Task: estimate the DD-RSH-CAM result for a Li_Zr center in ordered Hf0.5Zr0.5O2 in P-1 (alloy with ordered site occupancies).
Answer: distance from the Li atom to its nearest neighbour, O (charge -3) 1.92 Å and displacement of the Li atom from the lattice site (charge -3) 0.27 Å